band alignment in G0W0 (on r2SCAN's bands) run on rhombohedral Al4C3(0001) (R-3m) finished: ionisation energy by G0W0 = 4.99 eV, electron affinity by G0W0 = 2.59 eV
DFT-r2SCAN run on UB12 (Fm-3m) finished: shear modulus = 234 GPa, Young's modulus = 527 GPa